Calculated properties

crystal; space group; system; theory; result; lab value
W2MnB2; P4/mbm; -; DFT-r2SCAN; "interband ε2 at 0.5 eV 70; interband ε2 at 0.75 eV 44; interband ε2 at 1 eV 42; interband ε2 at 1.25 eV 36; interband ε2 at 1.5 eV 36; interband ε2 at 2 eV 23"; -
CaLaIrGe2; C2/m; -; DFT-HSE06; calculated band gap 0.00 eV; -
CuInSeS; I212121; -; DFT-r2SCAN; "elastic stiffness C11 85.8 GPa; elastic stiffness C12 57.5 GPa; elastic stiffness C13 56.7 GPa; elastic stiffness C22 87.2 GPa; elastic stiffness C23 57.1 GPa; elastic stiffness C33 87.9 GPa"; -
Y4ZnSe3; I4/mmm; -; DFT-r2SCAN; "real relative permittivity (n² − k²) at 633 nm 0.09; absorptive part ε2 of the complex permittivity for 633 nm light 9.4"; -
Ba3Bi2RuO9; P-1; -; DFT-r2SCAN; "effective mass of holes in a direction inclined at 17° to [101] 0.39 m0; effective mass of holes in a direction inclined at 27° to [11−1] 0.43 m0; hole effective mass at 5° from the b axis 0.53 m0"; -
La8MgAl7O24; Pm-3m; -; DFT-r2SCAN; "O 2p orbital occupancy per atom 5.0; centroid of the occupied O 2p PDOS (EF = 0) -2.07 eV"; -
La6As3SeS2; C2/m; -; r²SCAN+rVV10; "real relative permittivity (n² − k²) at 633 nm 5.5; absorptive part ε2 of the complex permittivity for 633 nm light 1.2"; -
Na2MnZr2Te6; C2/m; -; r²SCAN+rVV10; Mn spin moment magnitude (with SOC) 4.43 μ_B; -
Y3Cu2Sn4; C2/m; -; DFT-r2SCAN; "position of the reflectivity dip 440 nm; dip reflectance 46 %"; -
bavsiite (BaVSi2O7); -; -; r²SCAN+U shifted to the HSE06 gap; "n⊥c (λ = 589 nm) 1.73; nc(589 nm) 1.85"; BaVSi2O7 (suzukiite): refractive index = 1.739 (at 589 nm, single value)
InSnSe; P-3m1; -; DFT-HSE06; calculated band gap 0.00 eV; -
Rb3CuSe2; R-3c; -; r²SCAN+rVV10; "average partial charge on rubidium by Bader partitioning 0.78 e; average partial charge on copper by Bader partitioning 0.08 e; average partial charge on selenium by Bader partitioning -1.21 e"; -
Ac2TcO6; P21/c; -; DFT-HSE06; calculated band gap 1.30 eV; -
Sc2MnAl3; R-3m; -; DFT-r2SCAN; "elastic stiffness C11 190 GPa; elastic stiffness C12 39.1 GPa; elastic stiffness C13 39.7 GPa; elastic stiffness C33 195 GPa; elastic stiffness C44 75.1 GPa; elastic stiffness C14 0.9 GPa"; -
CuAu4Zn4; I4/mmm; -; DFT-r2SCAN; "CIE L* 89; a* coordinate in CIELAB color space 0.00; CIE b* 9; CIELAB chroma C* 9"; -
ordered Sr0.5Ca0.5N2; C2; -; DFT-HSE06; calculated band gap 0.27 eV; -
Cs2Li2CdCl6; C2/m; -; r²SCAN+rVV10; "effective hole mass along the crystallographic c axis 0.73 m0; mh* along b 5.3 m0"; -
LaPt2Sb2; P4/nmm; -; DFT-r2SCAN; "Sb 5s orbital occupancy per atom 1.6; centroid of the occupied Sb 5s PDOS (EF = 0) -10.15 eV; Sb 5p orbital occupancy per atom 3.3; centroid of the occupied Sb 5p PDOS (EF = 0) -4.17 eV"; -
HoIn; Pm-3m; -; DFT-r2SCAN; bulk modulus B0 64 GPa; -
YIr2Ga5; Immm; -; DFT-r2SCAN; "elastic stiffness C11 123 GPa; elastic stiffness C12 114 GPa; elastic stiffness C13 78.5 GPa; elastic stiffness C22 145 GPa; elastic stiffness C23 104 GPa; elastic stiffness C33 182 GPa"; -
CH6N8O5; P21/m; -; r²SCAN+rVV10; "average partial charge on carbon by Bader partitioning 1.83 e; average partial charge on hydrogen by Bader partitioning 0.55 e; average partial charge on oxygen by Bader partitioning -0.65 e; average partial charge on nitrogen by Bader partitioning -0.23 e"; -
Y4SnSbTe2; P2/m; 119Sn Mössbauer effect; r²SCAN+rVV10; "Sn isomer shift δ (vs. CaSnO3 or SnO2) 1.85 mm/s; electric quadrupole splitting at the tin nucleus -0.09 mm/s; EFG tensor eigenvalue Vzz for Sn 1.13 ×10²¹ V/m²; asymmetry parameter of the electric field gradient at Sn 0.22"; -
NaInTe; Cmcm; -; r²SCAN+rVV10; "absolute value of the nuclear quadrupole coupling constant of indium 363 MHz; highest NQR transition frequency for In 57.9 MHz; EFG tensor eigenvalue Vzz for Te -23.1 ×10²¹ V/m²; asymmetry parameter of the electric field gradient at Te 0.07"; -
Ba2Ca2Bi2S; I4/mmm; -; r²SCAN+rVV10; "E_hull 0.0 meV/atom; cohesive energy of the solid 4.00 eV/atom; density ρ 5.31 g/cm^3; formation energy with SOC -1.548 eV/atom"; -